Calculated properties

According to rev-vdW-DF2//r2SCAN+rVV10, atomic Cl adsorbed on bare Si0.5Ge0.5(100), with buckled dimers (p(2×2)) (coverage 0.82 per nm²) (remark: the same calculation in r2SCAN+rVV10 missed its lab check; one random arrangement of the alloy) has an adsorption energy (negative if bound) of -3.65 eV and an adsorption energy E<sub>ads</sub>, with ½ E(Cl<sub>2</sub>) as the adsorbate reference of -2.23 eV. At the r2SCAN+rVV10 level, CHF3 adsorbed on bare monoclinic HfO2(-111) (coverage 0.76 per nm², intact) (remark: not checked against measurements) shows an adsorption energy (negative if bound) of -0.76 eV. According to r2SCAN+rVV10, atomic F adsorbed on fluorinated wurtzite ZnO(10-10), with 11.9 F per nm² (coverage 0.75 per nm²) (remark: not checked against measurements; the gap nearly closes, so it's sensitive to the cell and method; the surface is metastable, as it has a lower form; a bond of the surface opens) has an adsorption energy (negative if bound) of -2.50 eV and an adsorption energy E<sub>ads</sub>, with ½ E(F<sub>2</sub>) as the adsorbate reference of -1.64 eV. At the RPBE//rev-vdW-DF2 level, MoI<sub>4</sub> on Si-terminated hexagonal MoSi<sub>2</sub>(10-11) (remark: the same calculation in rev-vdW-DF2 missed its lab check; the surface itself rearranges) shows an adsorption energy E<sub>ads</sub> (negative = bound) of -1.53 eV and a reaction energy of formation from solid molybdenum, gaseous HI and gaseous H<sub>2</sub> of -2.66 eV. According to rev-vdW-DF2, atomic Zn adsorbed on Ru(0001) (remark: this method missed its lab check) has an adsorption energy E<sub>ads</sub> (negative = bound) of -1.64 eV and a formation energy with solid elemental Zn as reference of -0.54 eV. At the rev-vdW-DF2//r2SCAN+rVV10 level, HCl adsorbed on fluorinated rutile TiO<sub>2</sub>(110) with 5.2 terminal and 5.2 bridging F per nm² (molecular adsorption, coverage 0.87 nm⁻²) (remark: not checked against measurements; depends on the slab's thickness; the surface is metastable, as it has a lower form) shows an adsorption energy (negative if bound) of -0.17 eV. According to ωB97M-V//r2SCAN+rVV10, octafluorocyclobutane adsorbed on hydroxylated α-Al2O3(0001), with 15.3 bridging OH per nm² (molecular adsorption, coverage 0.73 nm⁻²) (remark: not checked against measurements) has an adsorption energy (negative if bound) of -0.46 eV. At the rev-vdW-DF2 level, HBr adsorbed on Mo(110) (remark: this method missed its lab check) shows an adsorption energy E<sub>ads</sub> (negative = bound) of -0.52 eV. According to CCSD(T)-corrected RPA+rSE//r2SCAN+rVV10, RuCp2 adsorbed on β-Si3N4(0001) with 6.0 NH2 and 6.0 NH per nm² (molecular adsorption, coverage 0.67 nm⁻²) (remark: not checked against measurements; the cluster correction is less sure than usual) has an adsorption energy (negative if bound) of -0.47 eV. At the optB88-vdW//rev-vdW-DF2 level, H<sub>2</sub>O on the N/Ti-terminated (100) surface of TiN (remark: the same calculation in rev-vdW-DF2 missed its lab check) shows an adsorption energy E<sub>ads</sub> (negative = bound) of -0.64 eV. At the r2SCAN+rVV10 level, Si(OEt)4 adsorbed on amorphous SiO2 with 4.1 Si-CH3 per nm² (molecular adsorption, coverage 0.69 nm⁻²) (remark: not checked against measurements; one small patch, and a learned potential made the glass) shows an adsorption energy (negative if bound) of -0.78 eV. According to HSE06-D3//r2SCAN+rVV10, pyridine adsorbed on GaN(0001), with OH on three in four of the top Ga atoms and H2O on the rest (molecular adsorption, coverage 0.95 nm⁻²) (remark: not checked against measurements; the slab has an unscreened polarization field; the surface is metastable, as it has a lower form) has an adsorption energy (negative if bound) of -0.75 eV. At the r2SCAN+rVV10//rev-vdW-DF2 level, surface-bound CH<sub>3</sub>CHCH<sub>2</sub> on silicon-terminated NbSi<sub>2</sub>(10-12) (remark: the same calculation in rev-vdW-DF2 missed its lab check) shows an adsorption energy E<sub>ads</sub> (negative = bound) of -1.27 eV and a formation energy with CH<sub>4</sub>(g) and H<sub>2</sub>(g) as reference states of 1.90 eV. According to r2SCAN+rVV10, H<sub>2</sub> adsorbed on Si(100)-(2×1) with one OH and one H per dimer, all OH on the same side of the row (molecular adsorption, coverage 0.85 nm⁻²) (remark: not checked against measurements) has an adsorption energy (negative if bound) of -0.07 eV. According to RPBE-D3//r2SCAN+rVV10, atomic Cl adsorbed on Ge(111), with one H on each top Ge atom (adsorbate density 0.80 nm^-2) (remark: not checked against measurements; at best metastable, as a reacted form is lower in r2SCAN+rVV10; a bond of the surface opens) has an adsorption energy (negative if bound) of -1.41 eV and an adsorption energy E<sub>ads</sub>, with ½ E(Cl<sub>2</sub>) as the adsorbate reference of -0.11 eV. According to r2SCAN+rVV10, TiCl4 adsorbed on hydroxylated bixbyite In2O3(111), with 3.4 bridging OH per nm² (coverage 0.56 per nm², intact) (remark: not checked against measurements; a bond of the surface opens) has an adsorption energy (negative if bound) of -2.78 eV. At the r2SCAN+rVV10//rev-vdW-DF2 level, C<sub>2</sub>H<sub>6</sub> on Mo/N-terminated β-Mo<sub>2</sub>N(001) (remark: the same calculation in rev-vdW-DF2 missed its lab check) shows an adsorption energy E<sub>ads</sub> (negative = bound) of -0.43 eV and a formation energy with CH<sub>4</sub>(g) and H<sub>2</sub>(g) as reference states of 0.37 eV. At the rev-vdW-DF2 level, adsorbed NH<sub>3</sub> on Rh(111) with preadsorbed N at 6.0 atoms/nm² (slab area 1.01 × 10⁻¹⁴ cm² per cell) (remark: this method missed its lab check on clean surfaces; the layer has a lower arrangement that the search missed) shows an adsorption energy E<sub>ads</sub> (negative = bound) of -1.39 eV and a shift in adsorption energy vs. the clean surface (positive if weaker) of -0.26 eV. At the r2SCAN+rVV10//rev-vdW-DF2 level, N<sub>2</sub>* on Si-terminated C54-TiSi<sub>2</sub>(111) (remark: the same calculation in rev-vdW-DF2 missed its lab check) shows an adsorption energy E<sub>ads</sub> (negative = bound) of -0.34 eV and a formation energy with NH<sub>3</sub>(g) and H<sub>2</sub>(g) as reference states of 1.65 eV. According to rev-vdW-DF2, SiHCl<sub>3</sub> on clean Ta-terminated θ-TaN(0001) (molecular adsorption, coverage 1.12 nm⁻²) (remark: the same calculation in r2SCAN+rVV10 missed its lab check; the surface is metastable, as it has a lower form; at best metastable, as a reacted form is lower in r2SCAN+rVV10) has an adsorption energy (negative if bound) of -0.55 eV. At the rev-vdW-DF2//r2SCAN+rVV10 level, hydroxylated monoclinic ZrO<sub>2</sub>(-111) (4.5 bridging OH per nm²) with adsorbed HfI<sub>4</sub> (molecular adsorption, coverage 0.75 nm⁻²) (remark: not checked against measurements; a bond of the surface opens) shows an adsorption energy (negative if bound) of -2.76 eV. At the rev-vdW-DF2//r2SCAN+rVV10 level, acetic acid adsorbed on bare rutile SnO2(110) (coverage 0.78 per nm², intact) (remark: depends on the slab's thickness; at best metastable, as a reacted form is lower in r2SCAN+rVV10) shows an adsorption energy (negative if bound) of -1.26 eV. According to rev-vdW-DF2, surface-bound Al(CH<sub>3</sub>)<sub>2</sub>I on aluminum-terminated Al<sub>3</sub>Ta(110) (remark: this method missed its lab check; some starts fell apart, so it may be short-lived) has an adsorption energy E<sub>ads</sub> (negative = bound) of -1.62 eV and an E<sub>f</sub> (vs. Al(s), CH<sub>4</sub>(g), HI(g), H<sub>2</sub>(g)) of -1.35 eV. At the ωB97M-V//r2SCAN+rVV10 level, NiCp2 adsorbed on a free monolayer of MoS2 (coverage 0.72 per nm², intact) (remark: not checked against measurements) shows an adsorption energy (negative if bound) of -0.61 eV.